Compound  Symmetry  Case  Theory  Result
Ti3NiAl6  Amm2  -  AM05  density of states within about 0.4 eV of the Fermi level 0.752 states/eV per atom
LaAsS  Pnma  (010) surface, 7.9 Å film  HSEsol  electron affinity 4.32 eV
Si<sub>5</sub>C<sub>3</sub>  No. 156  neutral Li interstitial, 32 atoms per supercell  optB88-vdW  density of states within about 0.4 eV of the Fermi level 0.131 states/eV per atom
rock-salt scandium monoselenide  No. 225  Re at the Sc position, 6.25% Re doping  MS-B86bl  density of states within about 0.4 eV of the Fermi level 0.545 states/eV per atom